Simulation summary

crystal	symmetry	system	functional	result
Sr2IrO5	Pna21	-	r²SCAN+rVV10	energy of formation -2.13 eV per atom
BaPd₅Si₂	Immm	(103) surface plane	DFT (r2SCAN)	work function 3.72 eV
cadmium thiogallate (CdGa₂S₄)	-	-	G0W0@r²SCAN (with r²SCAN's spin-orbit coupling added)	theoretical least direct gap by G0W0 with spin-orbit coupling 3.69 eV; theoretical excess of the least direct gap over the band gap by G0W0 with spin-orbit coupling 0.00 eV
Ta₄BeB₃	Amm2	(104) surface plane	DFT (r2SCAN)	surface energy 3.64 J/m²